Calculated properties

| compound | symmetry | theory | mean Cl–neighbor distance (2 nearest neighbors) [Å] |
|---|---|---|---|
| RbCdBiBrCl5 | P1, triclinic | HSE06 | 2.691 |